At the PBE level, β-Ge$_3$N$_4$ (space group P6$_3$/m) (remark: doubtful) shows a m$_h$* (harmonic average over directions) of 6.058 m_0.